According to HSE06, a N-site vacancy in beta-N4Si3 (charge +2, spin 1/2, on the N site with 3 Si at a mean 1.73 Å, about Cs symmetry, nucleus: N with 3 Si at 1.68 to 1.76 Å, 1.68 Å from the atom with the most spin, mean of 4 alike) (remark: this charge is never the stable one) has a ¹⁴N Fermi contact hyperfine constant of 4.46 MHz, a nitrogen-14 anisotropic hyperfine parameter (A∥ − a)/2 of 1.20 MHz, a CQ(¹⁴N) of -2.19 MHz, a η of 0.26, a Voronoi spin population of the atom of 0.022 electrons and a s-orbital spin population in the atom's PAW sphere of 0.002 electrons.